Simulation summary

AgVF6 (R-3m) was studied in r2SCAN shifted to the HSE06 gap, where its refractive index perpendicular to the c axis at 589 nm equals 2.03 and its index of refraction along c at a wavelength of 589 nm equals 2.05. Within r2SCAN shifted to the HSE06 gap, BaSO4 (Pnma) is found to have a refractive index n_a at 589 nm of 1.69, a RI at 589 nm (along b) of 1.67 and an index of refraction along c at a wavelength of 589 nm of 1.67. As measured, BaSO4 (Pnma) has a refractive index of 1.64 (barite, at 589.3 nm) and a refractive index of 1.64 (rhombic, anisotropic). hexagonal CsNdS₂ (P6₃/mmc, #194) was studied in r2SCAN+rVV10 shifted to the HSE06 gap, where its refractive index perpendicular to the c axis at 589 nm equals 2.32 and its index of refraction along c at a wavelength of 589 nm equals 2.23. Within r2SCAN+rVV10 shifted to the HSE06 gap, orthorhombic Ba₂CaSb₂ (Ibam, #72) is found to have a refractive index n_a at 589 nm of 3.69, a RI at 589 nm (along b) of 3.27 and an index of refraction along c at a wavelength of 589 nm of 3.41. monoclinic Na₃Nd₂SmTe₆ (C2/m, #12) was studied in r2SCAN+rVV10 shifted to the HSE06 gap, where its index of refraction at 589 nm for light polarized perpendicular to the ab-plane equals 2.82, its RI at 589 nm (along b) equals 3.15 and its refractive index n_a at 589 nm equals 3.15. trigonal BaScPuO₆ (P3̄1c, #163) was studied in r2SCAN shifted to the HSE06 gap, where its refractive index perpendicular to the c axis at 589 nm equals 2.22 and its index of refraction along c at a wavelength of 589 nm equals 2.05. monoclinic La₃O₃(PO₄) (C2/m, #12) was studied in r2SCAN shifted to the HSE06 gap, where its RI at 589 nm (along b) equals 1.83, its refractive index at 589 nm for light polarized at 45° to a equals 1.87 and its index of refraction at 589 nm for light polarized 26° from the c-axis equals 1.87. Within r2SCAN shifted to the HSE06 gap with spin–orbit coupling, Sr2IF3 (C2/m) is found to have an index of refraction at 589 nm for light polarized 13° from the c-axis of 1.72, a refractive index at 589 nm for light polarized at 35° to a of 1.75 and a RI at 589 nm (along b) of 1.78. monoclinic Li₂SmSbS₄ (P2/m, #10) was studied in r2SCAN shifted to the HSE06 gap, where its refractive index n for 589 nm light polarised nearly normal to the b–c plane equals 2.95, its RI at 589 nm (along b) equals 3.22 and its index of refraction at 589 nm for light polarized 6° from the c-axis equals 3.22. Within r2SCAN shifted to the HSE06 gap, LuBiO3 (Pnma) is found to have a refractive index n_a at 589 nm of 2.33, a RI at 589 nm (along b) of 2.36 and an index of refraction along c at a wavelength of 589 nm of 2.40. Within r2SCAN shifted to the HSE06 gap, triclinic RbVO₂(IO₃)₂ (P1̄, #2) is found to have a refractive index at 589 nm for light polarized at 42° to a of 1.93, an index of refraction at 589 nm for light polarized 46° from the c-axis of 2.04 and a refractive index for 589 nm light polarised at an angle of 3° to the b-axis of 2.05. orthorhombic IrSBr (Pmmn, #59) was studied in r2SCAN+rVV10 shifted to the HSE06 gap, where its refractive index n_a at 589 nm equals 3.18, its RI at 589 nm (along b) equals 5.81 and its index of refraction along c at a wavelength of 589 nm equals 2.76.